Relaxed structures from a DFT study of an O vacancy near the interface of HfO2/SiO2 on Si(110)

They can include metastable forms and reference structures, such as a clean host or a free molecule. Learned potentials proposed many of the starting structures, and made any amorphous part.

A periodic cell (H4Hf34O129Si122, charge +2), relaxed in r2SCAN:
289
Lattice="10.8885 0 0 0 11.549 0 -0.6497 0.8591 35.8661" pbc="T T T"
Si 2.413 5.824 0.137
Si 8.024 5.97 0.239
Si 6.715 7.943 0.228
Si 6.771 3.926 0.306
Si 1.192 7.879 0.311
Si 2.543 9.837 0.252
Si 7.915 10.001 0.292
Si 2.579 2.104 0.442
Si 1.222 0.198 0.522
Si 6.508 0.341 0.481
Si 8.114 2.012 0.461
Si 1.111 3.916 0.491
Si 3.944 5.932 2.047
Si 5.37 4.034 2.24
Si 9.341 5.949 2.24
Si 5.318 7.878 2.159
Si 3.902 9.772 2.21
Si 9.337 9.818 2.233
Si 3.945 2.147 2.339
Si 10.732 7.881 2.269
Si 10.765 0.139 2.417
Si 5.199 0.175 2.369
Si 9.44 2.068 2.373
Si 10.698 4.025 2.396
Si 2.609 5.956 4.08
Si 6.632 7.863 4.141
Si 6.657 0.152 4.213
Si 2.559 2.125 4.232
Si 7.999 2.086 4.223
Si 6.675 4.04 4.199
Si 1.225 4.057 4.247
Si 8.02 5.965 4.181
Si 1.205 7.859 4.191
Si 2.58 9.763 4.181
Si 8.01 9.775 4.183
Si 1.259 0.155 4.269
Si 5.297 0.164 6.121
Si 10.745 0.157 6.136
Si 3.956 2.102 6.121
Si 9.389 2.096 6.142
Si 5.303 4.032 6.111
Si 3.936 5.952 6.063
Si 9.378 5.961 6.111
Si 5.298 7.863 6.082
Si 10.762 7.865 6.137
Si 3.95 9.783 6.113
Si 9.377 9.779 6.122
Si 10.738 4.038 6.152
Si 2.602 2.093 8.04
Si 1.252 4.022 8.047
Si 6.657 4.023 8.044
Si 2.607 5.944 8.036
Si 8.003 5.958 8.017
Si 6.626 7.864 8.026
Si 1.25 11.708 8.013
Si 6.651 11.716 8.042
Si 8.013 2.094 8.066
Si 1.25 7.879 8.056
Si 2.618 9.789 8.066
Si 7.997 9.777 8.05
Si -0.159 4.042 9.921
Si 9.437 5.984 9.881
Si -0.167 11.685 9.858
Si 3.924 2.101 9.993
Si 9.43 2.085 9.97
Si 5.331 4.001 9.995
Si 3.94 5.909 10.009
Si 5.29 7.85 9.975
Si -0.111 7.902 9.972
Si 3.946 9.797 10.047
Si 9.361 9.786 9.977
Si 5.305 11.724 9.969
Si 2.392 2.111 11.81
Si 6.87 4.006 11.815
Si 8.139 5.961 11.792
Si 6.727 7.851 11.844
Si 1.137 11.684 11.751
Si 8.14 2.05 11.945
Si 1.081 4.037 11.937
Si 1.262 7.861 11.896
Si 6.69 11.746 11.872
Si 2.569 5.941 11.962
Si 2.573 9.818 12.004
Si 8.054 9.795 11.962
Si 5.376 4.09 13.531
Si 5.173 0.455 13.625
Si 3.821 2.341 13.579
Si 10.329 3.86 13.653
Si -0.096 11.606 13.721
Si 4.071 5.998 13.803
Si 9.362 5.958 13.826
Si -0.021 7.777 13.839
Si 5.42 7.987 13.766
Si 4.146 9.925 13.808
Si 9.471 9.625 13.893
Si 9.249 1.799 14.122
O 1.263 11.727 14.696
H 5.877 0.804 14.864
H 8.296 6.042 14.851
O 3.255 2.771 15.109
O 6.355 8.276 15.1
O 5.614 3.935 15.206
O 3.472 5.456 15.277
O 0.86 7.852 15.254
O 8.277 1.506 15.433
O 8.754 9.271 15.351
O 3.906 9.739 15.441
Si 4.08 4.017 15.829
Si 7.27 9.245 16.02
O 6.866 10.823 16.064
Si 1.269 11.52 16.289
Si 7.627 0.592 16.648
O 0.417 10.166 16.552
Si 0.942 8.629 16.665
O 0.555 1.234 16.94
Si 3.475 9.928 16.965
O 2.707 11.361 17
O 9.114 5.496 17.077
O 2.45 8.697 17.257
O 4.025 3.925 17.419
O 7.188 8.672 17.518
O 6.542 1.399 17.569
O 8.797 11.638 17.657
O 0.019 7.961 17.782
O 10.103 2.979 18.001
Si 10 4.549 18.112
O 0.579 5.194 18.209
O 4.552 9.949 18.181
Si 0.44 1.961 18.349
Si 8.338 6.167 18.349
O 6.793 6.189 18.625
O 1.829 2.502 18.986
Si 6.508 1.818 19.145
O 8.899 7.518 19.12
O 7.252 3.232 19.302
Hf 3.651 3.813 19.335
Si 10.469 8.036 19.321
O 9.021 5.03 19.387
Hf 6.747 8.283 19.414
Hf 9.181 11.172 19.52
O -0.041 1.005 19.609
Si 1.067 5.521 19.739
O 4.636 7.916 19.745
O 4.995 2.084 19.778
O 2.654 5.51 19.786
Si 4.256 9.538 19.751
O 7.321 0.706 20.047
O 10.488 9.5 20.011
O 7.919 9.726 20.138
O 0.483 6.983 20.154
O 2.835 10.024 20.266
O 5.03 4.915 20.493
O 0.366 4.316 20.595
Hf 7.038 4.683 20.595
O 5.541 9.979 20.658
O 6.781 6.883 21.039
Hf 1.548 1.594 21.068
O 2.966 3.043 21.109
Hf 4.557 6.749 21.529
O 9.17 11.408 21.562
Hf 7.086 10.97 21.842
O 3.079 0.651 21.94
Hf 4.564 2.205 21.963
O 6.402 3.21 22.038
O 8.408 5.137 22.098
O 3.145 8.069 22.101
O 0.723 11.362 22.092
O 9.634 7.617 22.179
Hf 2.459 10.127 22.247
Hf 10.316 4.349 22.325
Hf 10.052 9.547 22.308
O 5.509 12.066 22.601
O 0.749 2.48 22.681
O 3.399 5.638 22.803
Hf 7.889 7.119 22.834
O 7.895 9.334 22.829
O 0.984 8.888 23.017
O 0.573 5.592 23.125
O 5.706 7.364 23.18
Hf 10.05 0.92 23.291
O 9.26 2.872 23.26
O 7.932 0.709 23.54
Hf 1.819 7.076 23.507
O 3.732 2.958 23.724
Hf 7.329 2.792 23.847
O 3.699 10.011 23.845
O 9.921 10.603 24.011
O 5.981 4.572 24.437
Hf 4.016 4.898 24.553
O 6.167 10.145 24.569
Hf 4.803 11.662 24.567
O 8.406 6.289 24.668
Hf 4.908 8.48 24.672
Hf 1.897 2.378 24.777
O 5.962 1.766 24.914
O 3.355 7.115 24.87
O 0.227 1.266 24.965
O 3.026 0.814 25.248
Hf 8.149 10.461 25.235
O 2.101 4.343 25.287
O 0.755 6.876 25.383
O 9.232 8.838 25.61
O 7.837 3.357 25.734
O 5.897 7.025 25.993
Hf 7.118 5.317 26.071
Hf 9.769 7.121 26.07
O 8.89 12.019 26.203
O 4.56 9.206 26.606
O 5.06 11.734 26.629
O 3.928 5.415 26.68
Hf 1.778 5.723 26.846
O 1.585 2.114 26.87
Hf 6.368 2.219 26.852
O 7.337 10.023 27.026
Hf -0.183 12.107 26.97
O 4.366 2.523 27.292
O 8.525 6.062 27.346
O 1.662 10.833 27.334
Hf 3.16 0.771 27.449
O 6.24 4.153 27.518
O 0.126 4.749 27.541
Hf 4.503 7.364 27.494
O 2.468 7.563 27.656
O -0.191 7.467 27.935
Hf 5.737 10.297 27.977
Hf 1.084 9.035 28.278
O 10.36 1.823 28.365
O 10.288 10.48 28.355
O 6.731 1.157 28.475
Hf 4.374 4.197 28.462
O 2.427 4.558 28.491
Hf 0.994 3.048 28.686
O 5.41 8.529 28.934
Hf 9.739 5.66 29.01
O 4.941 6.067 29.046
O 4.18 11.419 29.05
O 2.525 1.812 29.289
O 8.226 4.602 29.735
Si 9.541 10.599 29.809
O 8.009 11.113 29.87
Si 7.249 0.991 30.011
O 0.149 4.312 30.116
O 1.726 8.982 30.075
O 4.662 3.279 30.31
O 9.476 9.091 30.292
O 8.256 2.137 30.489
Hf 4.029 1.135 30.618
Hf 5.414 7.231 30.644
O 9.759 6.674 30.695
O -0.413 11.51 30.756
O 5.955 0.859 30.949
Si 8.142 3.663 31.043
O 7.29 7.63 30.96
Si 8.858 7.908 31.195
O 4 8.38 31.331
Si 2.405 8.453 31.472
O 0.456 2.277 31.616
Si 0.037 3.851 31.693
Si 5.192 4.018 31.716
O 4.908 5.584 31.703
O 1.817 6.989 31.844
O 6.779 3.797 31.884
Si -0.209 0.855 32.077
O 9.365 3.965 32.083
O 3.253 11.736 32.127
O 1.079 4.634 32.637
O 9.014 8.369 32.736
O 2.012 9.436 32.681
O 4.386 3.076 32.786
O 9.277 1.065 32.854
Si 1.29 6.177 33.133
Si 2.258 10.964 33.141
O 0.822 11.692 33.074
O -0.171 6.635 33.615
Si 9.593 7.686 34.063
Si 8.972 1.113 34.442
Si 4.34 3.024 34.422
O 2.281 6.387 34.422
O 2.739 10.914 34.695
O 8.43 6.875 34.84
O 8.15 2.454 34.861
O 2.797 3.032 34.895
O 5.109 4.375 34.914
H 5.146 8.773 34.916
O 8.196 11.292 34.852
O 5.028 1.655 34.966
O -0.623 8.825 34.995
O -0.495 1.23 35.167
H -0.479 4.601 35.213

A periodic cell (H4Hf34O129Si122, charge +1, net moment 1 μB), relaxed in r2SCAN:
289
Lattice="10.8885 0 0 0 11.549 0 -0.6497 0.8591 35.8661" pbc="T T T"
Si 2.409 5.825 0.147
Si 8.021 5.969 0.247
Si 6.712 7.943 0.236
Si 6.766 3.926 0.311
Si 1.187 7.879 0.317
Si 2.539 9.837 0.258
Si 7.913 10.001 0.298
Si 2.577 2.104 0.447
Si 1.217 0.199 0.527
Si 6.504 0.34 0.483
Si 8.11 2.012 0.469
Si 1.108 3.916 0.498
Si 3.939 5.93 2.055
Si 5.365 4.032 2.245
Si 9.337 5.947 2.245
Si 5.314 7.877 2.166
Si 3.897 9.771 2.214
Si 9.331 9.818 2.24
Si 3.939 2.145 2.346
Si 10.727 7.881 2.273
Si 10.76 0.14 2.422
Si 5.196 0.174 2.37
Si 9.434 2.068 2.382
Si 10.696 4.023 2.404
Si 2.603 5.952 4.09
Si 6.627 7.86 4.148
Si 6.651 0.151 4.217
Si 2.554 2.123 4.242
Si 7.994 2.085 4.235
Si 6.668 4.037 4.206
Si 8.015 5.962 4.188
Si 1.2 7.857 4.196
Si 2.576 9.762 4.187
Si 8.005 9.773 4.191
Si 1.253 0.153 4.276
Si 1.217 4.054 4.26
Si 5.294 0.162 6.128
Si 10.738 0.157 6.145
Si 3.949 2.099 6.134
Si 5.3 4.027 6.121
Si 3.93 5.946 6.074
Si 9.372 5.954 6.117
Si 5.294 7.859 6.091
Si 10.756 7.857 6.142
Si 3.946 9.779 6.117
Si 9.375 9.775 6.129
Si 9.382 2.093 6.156
Si 10.737 4.033 6.171
Si 2.6 5.931 8.049
Si 8.004 5.953 8.027
Si 6.625 7.857 8.032
Si 1.244 11.704 8.022
Si 6.651 11.714 8.046
Si 2.594 2.093 8.055
Si 8.017 2.092 8.091
Si 1.233 4.015 8.077
Si 6.656 4.017 8.052
Si 1.244 7.867 8.061
Si 2.603 9.783 8.063
Si 7.996 9.772 8.057
Si 9.432 5.969 9.89
Si -0.168 11.687 9.871
Si 3.922 2.095 10.006
Si 9.426 2.084 10.003
Si -0.146 4.039 9.982
Si 5.337 3.993 10.008
Si 3.941 5.899 10.019
Si 5.28 7.847 9.976
Si -0.113 7.888 9.981
Si 3.933 9.784 10.033
Si 9.367 9.779 9.981
Si 5.288 11.709 9.96
Si 2.391 2.122 11.826
Si 6.892 3.992 11.816
Si 8.146 5.962 11.812
Si 6.729 7.831 11.83
Si 1.145 11.683 11.762
Si 6.682 11.732 11.841
Si 1.265 7.847 11.906
Si 8.129 2.01 11.978
Si 1.063 4.03 12.002
Si 2.565 5.916 11.968
Si 2.568 9.81 11.993
Si 8.044 9.785 11.954
Si 5.392 4.079 13.527
Si 5.182 0.433 13.607
Si 3.839 2.323 13.587
Si -0.108 11.622 13.721
Si 9.382 5.909 13.81
Si 4.081 5.986 13.794
Si -0.044 7.754 13.835
Si 5.424 7.977 13.755
Si 4.147 9.909 13.79
Si 10.526 3.878 13.931
Si 9.479 9.626 13.872
Si 9.269 1.836 14.098
O 1.265 11.701 14.7
H 5.926 0.763 14.828
H 8.32 6.074 14.835
O 3.293 2.746 15.131
O 6.354 8.276 15.098
O 5.639 3.935 15.208
O 3.49 5.447 15.28
O 0.848 7.858 15.256
O 8.758 9.29 15.342
O 8.299 1.492 15.431
O 3.896 9.732 15.429
Si 4.105 4.011 15.82
Si 7.279 9.239 16.006
O 6.863 10.811 16.105
Si 1.272 11.509 16.288
Si 7.641 0.595 16.63
O 0.415 10.164 16.587
Si 0.942 8.626 16.661
O 0.566 1.225 16.948
Si 3.476 9.918 16.95
O 2.709 11.351 17.007
O 9.132 5.518 17.072
O 2.452 8.688 17.258
O 4.052 3.933 17.421
O 7.209 8.64 17.506
O 6.558 1.406 17.564
O 8.8 11.642 17.666
O 0.031 7.953 17.795
O 10.118 2.987 18.001
Si 10.021 4.558 18.086
O 0.602 5.195 18.212
O 4.56 9.936 18.169
Si 0.451 1.965 18.343
Si 8.359 6.173 18.35
O 6.815 6.174 18.648
O 1.841 2.508 18.988
Si 6.52 1.823 19.134
O 8.908 7.521 19.138
O 7.266 3.235 19.306
Hf 3.658 3.816 19.319
Si 10.481 8.036 19.328
O 9.048 5.03 19.377
Hf 6.756 8.288 19.394
Hf 9.197 11.178 19.511
O -0.032 1.02 19.616
Si 1.08 5.523 19.741
O 4.643 7.916 19.742
Si 4.258 9.537 19.736
O 5.007 2.091 19.774
O 2.669 5.519 19.793
O 7.33 0.714 20.049
O 10.495 9.499 20.026
O 7.92 9.735 20.127
O 0.488 6.979 20.169
O 2.837 10.018 20.256
O 5.039 4.917 20.491
O 0.39 4.313 20.602
Hf 7.048 4.699 20.575
O 5.537 9.988 20.649
O 6.778 6.898 21.043
Hf 1.554 1.613 21.065
O 2.976 3.052 21.109
Hf 4.558 6.749 21.516
O 9.17 11.408 21.563
Hf 7.084 10.971 21.819
O 3.085 0.654 21.922
Hf 4.575 2.211 21.947
O 6.408 3.217 22.038
O 8.411 5.149 22.088
O 3.145 8.071 22.098
O 0.727 11.374 22.095
O 9.637 7.621 22.193
Hf 2.459 10.133 22.232
Hf 10.315 4.36 22.315
Hf 10.05 9.55 22.306
O 5.515 12.071 22.595
O 0.764 2.486 22.696
O 3.395 5.641 22.8
Hf 7.883 7.127 22.829
O 7.89 9.34 22.824
O 0.986 8.895 23.012
O 0.568 5.597 23.13
O 9.262 2.874 23.239
O 5.699 7.364 23.182
Hf 10.053 0.922 23.282
O 7.937 0.713 23.546
Hf 1.819 7.081 23.498
O 3.733 2.958 23.72
Hf 7.332 2.788 23.837
O 3.697 10.018 23.835
O 9.922 10.608 24.013
O 5.977 4.575 24.435
Hf 4.012 4.895 24.542
O 6.159 10.149 24.569
Hf 4.798 11.669 24.555
O 8.401 6.289 24.665
Hf 4.9 8.485 24.663
Hf 1.891 2.382 24.763
O 5.96 1.769 24.908
O 3.347 7.121 24.869
O 0.217 1.272 24.967
O 3.019 0.817 25.239
Hf 8.143 10.47 25.225
O 2.097 4.343 25.28
O 0.75 6.882 25.382
O 9.217 8.839 25.601
O 7.836 3.36 25.727
O 5.894 7.03 25.99
Hf 7.113 5.321 26.063
Hf 9.763 7.125 26.064
O 8.882 12.021 26.209
O 4.551 9.209 26.601
O 5.052 11.737 26.622
O 3.925 5.416 26.673
Hf 6.366 2.223 26.845
Hf 1.777 5.726 26.836
O 1.581 2.118 26.866
O 7.329 10.029 27.019
Hf -0.189 12.112 26.967
O 4.363 2.527 27.286
O 8.521 6.065 27.341
O 1.656 10.837 27.33
Hf 3.154 0.777 27.441
O 6.237 4.155 27.513
O 0.123 4.756 27.536
Hf 4.498 7.366 27.487
O 2.461 7.564 27.653
O -0.202 7.477 27.931
Hf 5.728 10.3 27.968
Hf 1.078 9.038 28.273
O 10.355 1.83 28.362
O 10.284 10.483 28.355
O 6.724 1.165 28.471
Hf 4.371 4.199 28.457
O 2.425 4.562 28.485
Hf 0.991 3.053 28.681
O 5.405 8.531 28.928
Hf 9.734 5.665 29.005
O 4.938 6.07 29.039
O 4.174 11.423 29.044
O 2.519 1.817 29.285
O 8.222 4.604 29.728
Si 9.534 10.603 29.808
O 8.002 11.118 29.862
Si 7.242 0.995 30.006
O 0.144 4.318 30.11
O 1.716 8.98 30.071
O 4.655 3.282 30.307
O 9.462 9.096 30.294
O 8.249 2.142 30.485
Hf 4.022 1.138 30.615
Hf 5.406 7.233 30.64
O 9.75 6.679 30.688
O -0.424 11.516 30.754
O 5.948 0.861 30.943
Si 8.136 3.668 31.037
O 7.281 7.631 30.958
Si 8.849 7.911 31.197
O 3.99 8.382 31.322
Si 2.395 8.454 31.47
O 0.447 2.281 31.609
Si 0.032 3.855 31.689
Si 5.184 4.02 31.716
O 4.898 5.586 31.697
O 1.81 6.99 31.844
O 6.772 3.804 31.876
Si -0.218 0.86 32.077
O 9.359 3.971 32.075
O 3.248 11.736 32.121
O 1.076 4.636 32.631
O 9.005 8.368 32.737
O 2.005 9.44 32.675
O 4.381 3.077 32.785
O 9.27 1.07 32.856
Si 1.281 6.179 33.136
Si 2.252 10.966 33.142
O 0.819 11.696 33.065
O -0.187 6.631 33.6
Si 9.586 7.684 34.066
Si 8.969 1.115 34.449
Si 4.339 3.024 34.425
O 2.269 6.392 34.422
O 2.731 10.916 34.693
O 8.422 6.875 34.839
O 8.149 2.456 34.865
O 2.795 3.032 34.895
O 5.11 4.376 34.909
H 5.149 8.772 34.917
O 8.193 11.293 34.852
O 5.03 1.654 34.961
O -0.619 8.822 34.987
O -0.491 1.227 35.16
H -0.475 4.605 35.214

A periodic cell (H4Hf34O129Si122), relaxed in r2SCAN:
289
Lattice="10.8885 0 0 0 11.549 0 -0.6497 0.8591 35.8661" pbc="T T T"
Si 2.407 5.825 0.156
Si 6.71 7.942 0.248
Si 6.763 3.926 0.321
Si 8.02 5.968 0.258
Si 1.183 7.878 0.322
Si 2.537 9.836 0.262
Si 7.913 10.002 0.307
Si 1.215 0.199 0.533
Si 6.502 0.341 0.489
Si 8.108 2.012 0.479
Si 2.578 2.103 0.456
Si 1.107 3.914 0.512
Si 3.935 5.928 2.066
Si 5.311 7.875 2.177
Si 3.894 9.769 2.22
Si 9.328 9.817 2.249
Si 5.362 4.03 2.253
Si 9.336 5.944 2.254
Si 10.725 7.879 2.28
Si 10.759 0.139 2.429
Si 5.194 0.172 2.377
Si 3.935 2.142 2.356
Si 9.43 2.066 2.392
Si 10.696 4.021 2.42
Si 2.6 5.948 4.104
Si 6.647 0.149 4.228
Si 7.992 2.082 4.246
Si 6.665 4.033 4.215
Si 8.014 5.958 4.197
Si 1.196 7.854 4.206
Si 6.623 7.856 4.161
Si 2.574 9.759 4.195
Si 8.002 9.77 4.202
Si 1.248 0.15 4.287
Si 2.552 2.119 4.256
Si 1.212 4.05 4.282
Si 5.292 0.159 6.141
Si 5.296 4.022 6.131
Si 3.925 5.94 6.09
Si 9.368 5.947 6.128
Si 5.291 7.854 6.106
Si 3.944 9.775 6.127
Si 9.369 9.77 6.142
Si 10.734 0.153 6.157
Si 3.943 2.095 6.151
Si 9.377 2.09 6.171
Si 10.736 4.028 6.2
Si 10.752 7.852 6.154
Si 8.004 5.945 8.038
Si 6.622 7.848 8.049
Si 1.24 11.699 8.035
Si 2.588 2.091 8.074
Si 8.018 2.088 8.11
Si 1.221 4.008 8.121
Si 6.652 4.011 8.063
Si 2.595 5.921 8.068
Si 1.24 7.859 8.073
Si 2.597 9.776 8.071
Si 7.991 9.767 8.073
Si 6.646 11.712 8.062
Si 9.432 5.95 9.898
Si -0.17 11.689 9.885
Si 3.907 2.095 10.032
Si 9.425 2.087 10.024
Si 5.332 3.985 10.018
Si 3.929 5.888 10.044
Si 5.272 7.836 9.994
Si -0.116 7.873 9.992
Si 3.929 9.775 10.04
Si 9.374 9.772 9.99
Si 5.277 11.706 9.975
Si -0.128 4.034 10.056
Si 6.905 3.982 11.807
Si 8.166 5.948 11.829
Si 6.744 7.811 11.829
Si 1.147 11.69 11.777
Si 6.693 11.73 11.836
Si 2.369 2.149 11.856
Si 1.258 7.83 11.923
Si 8.142 2 12.007
Si 2.538 5.881 11.989
Si 2.55 9.801 11.989
Si 8.043 9.775 11.955
Si 0.994 4.023 12.145
Si 5.408 4.072 13.521
Si 5.187 0.414 13.595
Si 3.855 2.312 13.596
Si 5.427 7.965 13.745
Si -0.133 11.65 13.72
Si 9.414 5.799 13.809
Si 4.085 5.974 13.79
Si -0.081 7.71 13.833
Si 4.145 9.893 13.766
Si 9.492 9.623 13.862
Si 9.31 1.93 14.11
Si -0.161 3.902 14.313
O 1.256 11.697 14.698
H 5.929 0.712 14.826
H 8.318 6.074 14.783
O 6.345 8.281 15.098
O 3.345 2.721 15.158
O 5.672 3.939 15.204
O 3.521 5.443 15.29
O 0.827 7.838 15.256
O 8.76 9.302 15.337
O 8.306 1.488 15.427
O 3.884 9.714 15.409
Si 4.139 4.006 15.816
Si 7.286 9.234 15.994
O 6.863 10.8 16.137
Si 1.27 11.496 16.279
Si 7.649 0.599 16.613
Si 0.937 8.611 16.65
O 0.416 10.151 16.588
Si 3.471 9.9 16.928
O 0.565 1.195 16.971
O 9.154 5.582 17.036
O 2.711 11.335 16.999
O 2.45 8.672 17.25
O 4.096 3.941 17.426
O 7.228 8.609 17.495
O 6.563 1.406 17.561
O 8.8 11.649 17.674
O 0.033 7.958 17.807
O 10.137 3.003 17.992
Si 10.061 4.581 17.992
O 4.561 9.919 18.149
O 0.638 5.211 18.196
Si 0.46 1.979 18.334
Si 8.391 6.186 18.339
O 6.846 6.16 18.668
O 1.856 2.513 18.983
Si 6.528 1.825 19.122
O 8.915 7.527 19.164
O 7.275 3.234 19.304
Hf 3.663 3.823 19.303
O 9.089 5.026 19.323
Si 10.491 8.041 19.337
Hf 6.768 8.295 19.378
Hf 9.214 11.193 19.503
O -0.031 1.05 19.627
Si 1.09 5.527 19.73
O 4.649 7.914 19.735
Si 4.259 9.533 19.714
O 5.015 2.095 19.771
O 2.681 5.529 19.797
O 7.337 0.723 20.05
O 10.503 9.504 20.042
O 7.922 9.749 20.113
O 0.494 6.978 20.178
O 2.837 10.009 20.243
Hf 7.066 4.723 20.532
O 5.053 4.923 20.482
O 0.415 4.312 20.6
O 5.534 9.998 20.632
O 6.772 6.919 21.045
Hf 1.562 1.635 21.057
O 2.987 3.065 21.11
Hf 4.563 6.747 21.499
O 9.169 11.41 21.565
Hf 7.082 10.972 21.791
O 3.091 0.657 21.901
Hf 4.589 2.216 21.926
O 6.412 3.225 22.035
O 8.423 5.169 22.053
O 3.151 8.073 22.096
O 0.73 11.386 22.095
O 9.643 7.63 22.208
Hf 2.46 10.141 22.213
Hf 10.318 4.371 22.293
Hf 10.051 9.558 22.306
O 5.521 12.073 22.586
O 0.775 2.495 22.704
O 3.395 5.645 22.793
Hf 7.882 7.134 22.819
O 7.886 9.348 22.815
O 0.991 8.905 23.006
O 0.567 5.603 23.126
O 9.26 2.881 23.208
O 5.697 7.362 23.184
Hf 10.057 0.93 23.268
Hf 1.821 7.087 23.484
O 7.942 0.719 23.555
O 3.731 2.958 23.714
Hf 7.335 2.783 23.821
O 3.694 10.025 23.821
O 9.924 10.618 24.015
O 5.973 4.577 24.43
Hf 4.009 4.89 24.527
Hf 4.793 11.675 24.54
Hf 4.891 8.489 24.647
O 6.151 10.154 24.567
Hf 1.886 2.386 24.747
O 8.398 6.28 24.654
O 5.954 1.773 24.899
O 3.338 7.126 24.867
O 0.204 1.285 24.965
O 3.011 0.818 25.23
Hf 8.137 10.48 25.209
O 2.092 4.344 25.271
O 0.744 6.887 25.377
O 9.194 8.832 25.577
O 7.834 3.36 25.717
Hf 7.108 5.322 26.048
O 5.893 7.034 25.985
Hf 9.755 7.127 26.05
O 8.874 12.02 26.217
O 4.541 9.208 26.593
O 5.045 11.74 26.611
O 3.923 5.415 26.664
Hf 6.365 2.228 26.832
Hf 1.776 5.728 26.82
O 1.578 2.121 26.859
O 7.323 10.033 27.008
Hf -0.196 12.117 26.959
O 4.359 2.528 27.28
O 8.517 6.065 27.331
O 1.65 10.838 27.322
Hf 3.149 0.78 27.428
O 6.234 4.157 27.503
O 0.122 4.764 27.528
Hf 4.494 7.365 27.474
O 2.456 7.563 27.648
O -0.216 7.489 27.923
Hf 5.719 10.298 27.952
Hf 1.073 9.039 28.265
O 10.351 1.837 28.355
Hf 4.368 4.2 28.448
O 10.281 10.485 28.354
O 6.718 1.177 28.463
O 2.422 4.564 28.475
Hf 0.989 3.056 28.672
O 5.4 8.531 28.918
Hf 9.73 5.67 28.994
O 4.934 6.07 29.03
O 4.169 11.425 29.034
O 2.512 1.818 29.279
O 8.219 4.606 29.717
Si 9.527 10.606 29.804
O 7.995 11.124 29.849
Si 7.235 1.001 29.996
O 0.14 4.321 30.102
O 1.703 8.977 30.066
O 4.645 3.284 30.303
O 9.447 9.102 30.294
O 8.243 2.144 30.481
Hf 4.015 1.138 30.607
Hf 5.398 7.234 30.631
O 9.742 6.685 30.677
O -0.436 11.521 30.753
O 5.942 0.864 30.934
Si 8.131 3.672 31.029
O 7.272 7.631 30.956
Si 8.842 7.913 31.196
O 3.98 8.381 31.309
Si 2.386 8.454 31.466
O 0.437 2.285 31.603
Si 0.027 3.86 31.681
Si 5.175 4.022 31.713
O 4.889 5.588 31.689
O 1.8 6.993 31.846
O 6.766 3.811 31.864
Si -0.227 0.864 32.077
O 9.353 3.978 32.066
O 3.244 11.738 32.115
O 1.072 4.637 32.624
O 9 8.364 32.736
O 2.001 9.445 32.668
O 4.379 3.082 32.787
O 9.264 1.074 32.859
Si 1.273 6.179 33.14
Si 2.248 10.97 33.141
O 0.816 11.7 33.056
O -0.198 6.623 33.596
Si 9.58 7.681 34.069
Si 4.339 3.026 34.431
O 2.26 6.392 34.423
Si 8.968 1.116 34.456
O 2.724 10.917 34.689
O 8.414 6.877 34.84
O 8.15 2.458 34.872
O 2.795 3.033 34.9
O 5.113 4.378 34.908
H 5.153 8.769 34.924
O 8.192 11.293 34.857
O 5.032 1.656 34.96
O -0.617 8.818 34.983
O -0.487 1.226 35.157
H -0.475 4.606 35.225
